crystal	space group	functional	result
AgMnVO4	Pnma	r2SCAN+U	Ag-projected mean phonon frequency 85 1/cm; Mn-projected mean phonon frequency 167 1/cm; V-projected mean phonon frequency 396 1/cm; O-projected mean phonon frequency 406 1/cm
hexagonal Ti2CdC	No. 194	DFT-r2SCAN	Ti-projected mean phonon frequency 269 1/cm; Cd-projected mean phonon frequency 96 1/cm; C-projected mean phonon frequency 585 1/cm
monoclinic MnAlO(PO4)	No. 14	r2SCAN+U	Mn-projected mean phonon frequency 190 1/cm; Al-projected mean phonon frequency 485 1/cm; P-projected mean phonon frequency 653 1/cm; O-projected mean phonon frequency 515 1/cm
BaAl4Sb2O12	I4/m	DFT-r2SCAN	Ba-projected mean phonon frequency 88 1/cm; Al-projected mean phonon frequency 423 1/cm; Sb-projected mean phonon frequency 253 1/cm; O-projected mean phonon frequency 505 1/cm
orthorhombic LiEuO2	No. 62	DFT-r2SCAN	first moment of the normalized phonon density of states 302 1/cm; Θ_D from the first moment of the phonon DOS 580 K; maximum phonon gap width Δω_max 54 1/cm; zero-point energy (ZPE) 56.2 meV atom⁻¹; mass-specific isochoric heat capacity at 298 K 0.429 kJ/(kg K)
hexagonal DyPdPb	No. 189	DFT-r2SCAN	Dy-projected mean phonon frequency 90 1/cm; Pd-projected mean phonon frequency 103 1/cm; Pb-projected mean phonon frequency 90 1/cm
tetragonal ordered AlAs0.5P0.5	No. 122	DFT-r2SCAN	Al-projected mean phonon frequency 307 1/cm; As-projected mean phonon frequency 179 1/cm; P-projected mean phonon frequency 302 1/cm
CaCuAs	P63/mmc	DFT-r2SCAN	Ca-projected mean phonon frequency 167 1/cm; Cu-projected mean phonon frequency 143 1/cm; As-projected mean phonon frequency 156 1/cm
tetragonal CoCrWO6	No. 102	r2SCAN+U	Co-projected mean phonon frequency 323 1/cm; Cr-projected mean phonon frequency 315 1/cm; W-projected mean phonon frequency 185 1/cm; O-projected mean phonon frequency 494 1/cm
Cu3TaSe3S	R3m	DFT-r2SCAN	Cu-projected mean phonon frequency 130 1/cm; Ta-projected mean phonon frequency 162 1/cm; Se-projected mean phonon frequency 164 1/cm; S-projected mean phonon frequency 280 1/cm
rhombohedral CdZnSeS	No. 160	DFT-r2SCAN	Cd-projected mean phonon frequency 107 1/cm; Zn-projected mean phonon frequency 129 1/cm; Se-projected mean phonon frequency 161 1/cm; S-projected mean phonon frequency 238 1/cm
Tl2CdBr4	Pbam	r2SCAN+rVV10	Tl-projected mean phonon frequency 41 1/cm; Cd-projected mean phonon frequency 90 1/cm; Br-projected mean phonon frequency 92 1/cm
orthorhombic CN	No. 58	DFT-r2SCAN	C-projected mean phonon frequency 956 1/cm; N-projected mean phonon frequency 832 1/cm
tetragonal ordered Hf0.5Ti0.5N	No. 141	DFT-r2SCAN	Hf-projected mean phonon frequency 151 1/cm; Ti-projected mean phonon frequency 213 1/cm; N-projected mean phonon frequency 511 1/cm
orthorhombic Sr3In2As4	No. 58	r2SCAN+rVV10	Sr-projected mean phonon frequency 111 1/cm; In-projected mean phonon frequency 117 1/cm; As-projected mean phonon frequency 144 1/cm
triclinic As2Te3O11	No. 2	r2SCAN+rVV10	As-projected mean phonon frequency 325 1/cm; Te-projected mean phonon frequency 177 1/cm; O-projected mean phonon frequency 441 1/cm